First-principles data

the lithium thallium oxide LiTlO2 (I4_1/amd) was studied in HSE06, where its theoretical least direct gap equals 2.55 eV and its theoretical band gap with spin-orbit coupling equals 1.23 eV. Within r²SCAN+rVV10, YIrO4 (P21/c) is found to have a largest atomic moment of 0.70 μB, a magnetisation of 0.00 T and a lead of parallel spins over the best other order of -45 meV per magnetic atom. The (101) face of indium aluminum sulfide In5Al7S18 (P1) was studied in r²SCAN, where its surface energy equals 0.49 J/m². RbNa2Th6Mg8P8N6H (I4/mmm) was studied in HSE06, where its theoretical least direct gap equals 1.91 eV. the rubidium scandium titanium nitride RbSc2Ti3N6 (P2_1/m) was studied in r²SCAN, where its volume equals 14.7 Å³ per atom. Within the study of adsorption in HSE06 (starting from r²SCAN's structures), the (0001) face of ScAg5 intermetallic (P-62m) is found to have an adsorption energy of H by HSE06 of -0.30 eV, an adsorption energy of CO by HSE06 of -0.81 eV and an adsorption energy of H less that of CO by HSE06 of 0.51 eV. Within r²SCAN+U, BeNiAl4O8 (P63mc) is found to have a bulk modulus of 221 GPa. Within r²SCAN, FeCo3Al2 (P-3m1) is found to have a largest atomic moment of 2.90 μB, a magnetisation of 0.88 T, a size of the spin polarisation at Fermi level of 29 % and a lead of parallel spins over the best other order of 59 meV per magnetic atom. Mg2N7O2Sc2Ti5 (I4/mmm) was studied in r²SCAN+rVV10, where its density equals 4.77 g/cm³, its energy above competing phases equals 36 meV/atom, its cohesive energy equals 6.48 eV/atom and its states at Fermi level equals 0.23 per eV per atom. Within r²SCAN, ordered ScTe0.5Se0.5 (Fd-3m) is found to have a formation energy of -1.55 eV per atom. As measured, MnO2 (pyrolusite, P42/mnm) has a bulk modulus of 260 GPa (isothermal). MnO2 (Pbcn) was studied in r²SCAN+U, where its bulk modulus equals 229 GPa. The (100) surface of LaLuO3 (Pnma) was studied in r²SCAN, where its ionization energy equals 5.46 eV. Within r²SCAN, PrTaO4 (P21/c) is found to have a shear modulus of 48 GPa and a Young's modulus of 130 GPa. Experiment gives Na2Si2O5 (amorphous) a shear modulus of 22.9 GPa and a Young's modulus of 60.3 GPa. sodium disilicate (Pbcm) was studied in r²SCAN, where its shear modulus equals 28 GPa and its Young's modulus equals 72 GPa. Mg3Mn4O16ScTi4 (P2/m) was studied in r²SCAN, where its magnetic moment equals 0.00 μB per atom. Within PBEsol, the aluminum oxide Al23O7 (P3m1) is found to have a theoretical band gap of 0.00 eV. Hf2Zr4AgHg (Pmmm) was studied in r²SCAN+rVV10, where its shear modulus equals 59 GPa and its Young's modulus equals 150 GPa. Within HSE06, Al8F3Ga7H2K15NO28 (P1) is found to have a magnetic moment of 0.00 μB per atom. The (001) face of thallium gallium chloride TlGaCl6 (P-1) was studied in HSE06, with the vacuum from r²SCAN+rVV10, where its ionisation energy by HSE06 equals 8.95 eV and its electron affinity by HSE06 at the most stable face equals 7.32 eV. Within r²SCAN, PRhSi (Pmn2_1) is found to have a density of 5.99 g/cm³, an energy above competing phases of 123 meV/atom, a cohesive energy of 5.07 eV/atom and a states at Fermi level of 0.18 per eV per atom. the thallium magnesium indium sulfide TlMg4In7S16 (P2/m) was studied in r²SCAN, where its bulk modulus equals 73 GPa. Within r²SCAN, TaOsIr intermetallic (Pnma) is found to have a magnetic moment of 0.00 μB per atom. RaTi3Bi5 (P6/mmm) was studied in r²SCAN+rVV10, where its magnetic moment equals 0.00 μB per atom. Ag3BiRu2(SO4)6 (P-1) was studied in r²SCAN, where its bulk modulus equals 45 GPa.